Simulation summary

low-density amorphous InGaZnO4 (5.24 g/cm³), O atom (bonded to 1 In, 1 Ga and 2 Zn; 3.08 Å from the defect) at interstitial H (charge +1; as a hydroxyl; nearest metals Ga at 2.5 Å, Zn at 2.7 Å, In at 2.9 Å, Ga at 3.0 Å and In at 3.0 Å) by r²SCAN (remark: such values missed their lab check; a learned potential made the glass; the sign means little, as η is near 1) -> ¹⁷O NMR quadrupolar coupling parameter C_Q -1.83 MHz, quadrupole asymmetry parameter η 0.93